First-principles data

At the r²SCAN level, interstitial O at the asymmetric 35.4° grain boundary (1 -4 1)/(-11 -4 5) (Σ27) in bcc W (site ranked 2 of 88 from the most stable by a learned potential, 0.78 solute atoms per nm²) (remark: not checked against measurements; the solute changed the boundary's structure) shows a segregation energy from its most stable site in bulk W (negative if bound) of -3.39 eV.